crystal, space group, case, functional, remark, result
Li2B2S5, Cmcm, -, r²SCAN, -, calculated volume deformation potential of the minimum direct band gap -0.93 eV; bulk modulus of elasticity 19.5 GPa
Ca3Au3Zn2, Cmcm, -, r²SCAN, -, Au 5d orbital occupancy per atom 9.8; normalized first moment of the occupied Au 5d projected density of states about EF -4.83 eV; Zn 3d orbital occupancy per atom 10; normalized first moment of the occupied Zn 3d projected density of states about EF -7.53 eV
NaAgIrCl6, P-31c, -, r²SCAN, -, net spin magnetisation including spin-orbit coupling 0.63 μB per formula unit
SrNi2Ir, R-3m, -, r²SCAN, -, ΔHf -0.16 eV/atom
YCo4B4, P4_2/n, -, r²SCAN, -, net magnetization 0.00 μ_B/atom
Tl4Ba3O9, R3, -, HSE06, -, calculated E_gap 0.95 eV
Ba2InGa3Sn4, P-4m2, -, r²SCAN, -, shear elastic modulus 13.4 GPa; modulus of elasticity 36.6 GPa; Poisson's ratio ν 0.36; D_calc 6.29 g/cm^3; bulk modulus of elasticity 44.4 GPa; elastic anisotropy index Aᵁ 5.7
Sr4ZnIr3O12, P-1, -, r²SCAN, -, main component Vzz of the EFG tensor at Zn 0.59 ×10²¹ V/m²; zinc electric field gradient (EFG) asymmetry parameter 0.85; Zn quadrupolar coupling constant CQ (absolute value) 1.74 MHz; maximum zinc nuclear quadrupole resonance (NQR) frequency 0.472 MHz
Ca3Zn8Sn3, Immm, -, r²SCAN, -, density of states at the Fermi energy 0.35 per eV per atom
LaMg6In6, Immm, -, r²SCAN, -, plasma frequency ωp 4.45 eV; square root of the mean-square Fermi velocity 7.56 ×10⁵ m/s; ρ0 × λ 20.0 ×10⁻¹⁶ Ω m²; minimum unscreened plasma frequency 3.92 eV; Drude plasma energy (maximum over directions) 4.90 eV; ρ × λ (best axis) 17.1 ×10⁻¹⁶ Ω m²
Ga3Al4, Immm, -, r²SCAN, -, 450 nm reflectance 93 %; 550 nm reflectance 93 %; 633 nm reflectance 92 %; 650 nm reflectance 92 %
C15H10Br2O, P-1, -, r2SCAN+rVV10, -, cell volume per atom 11.4 A^3/atom
Na4Y3BiS8, R-3m, -, r²SCAN, -, effective hole mass parallel to the ab plane 0.96 m_0; hole eff. mass (c direction) 4.2 m_0
Cs2Mg3GeAs4, C222, -, r2SCAN+rVV10, -, calculated minimum direct band gap 1.10 eV
TmZrSb, I4/mmm, -, r²SCAN, -, 450 nm reflectance 42 %; 550 nm reflectance 42 %; 633 nm reflectance 42 %; 650 nm reflectance 42 %
Y4Mg5, I4/mmm, -, r²SCAN, -, main component Vzz of the EFG tensor at Y -3.33 ×10²¹ V/m²; yttrium electric field gradient (EFG) asymmetry parameter 0.66
La2PdPtSb2, P3m1, -, r2SCAN+rVV10, "metallic, and in good metals electrons carry most of the heat", K/G 2.50; compressional wave velocity 3.93 km s⁻¹; S-wave velocity VS 2.01 km s⁻¹; mean acoustic wave velocity 2.25 km s⁻¹; Debye temperature (ΘD) 229 K; amorphous limit of the lattice thermal conductivity 0.52 W/(m K)
La8RuAl2, C2/m, -, r²SCAN, -, minimum La–Ru interatomic distance 2.72 Å; shortest La–La bond length 3.10 Å; minimum La–Al interatomic distance 3.33 Å
Tl2Sc2SnS6, C2/m, 119Sn Mössbauer spectroscopy, r2SCAN+rVV10, -, isomeric shift of Sn referred to CaSnO3 or SnO2 1.07 mm/s; tin quadrupole splitting Δ 0.19 mm/s; main component Vzz of the EFG tensor at Sn -2.24 ×10²¹ V/m²; tin electric field gradient (EFG) asymmetry parameter 0.34
CaZrWO6, P-31c, -, r²SCAN, -, Zr quadrupolar coupling constant CQ (absolute value) 23.8 MHz; maximum zirconium nuclear quadrupole resonance (NQR) frequency 7.15 MHz; main component Vzz of the EFG tensor at W 5.62 ×10²¹ V/m²; tungsten electric field gradient (EFG) asymmetry parameter 0.00; main component Vzz of the EFG tensor at O 1.23 ×10²¹ V/m²; oxygen electric field gradient (EFG) asymmetry parameter 0.17
Rb3LaU2Te6, C2/m, -, HSE06, -, calculated E_gap 1.42 eV
Mg12Ag2Ga5, C2/m, -, r²SCAN, -, cell volume per atom 20.1 A^3/atom
ScTi2N, Cmmm, -, r²SCAN, -, plasma frequency ωp 3.66 eV; square root of the mean-square Fermi velocity 2.90 ×10⁵ m/s; ρ0 × λ 11.8 ×10⁻¹⁶ Ω m²; minimum unscreened plasma frequency 3.08 eV; Drude plasma energy (maximum over directions) 4.02 eV; ρ × λ (best axis) 10.1 ×10⁻¹⁶ Ω m²
Ni3ZnGa2, P4/mmm, -, r²SCAN, -, real part ε1 of the complex permittivity for 633 nm light -3.3; Im(ε) at 633 nm 9.6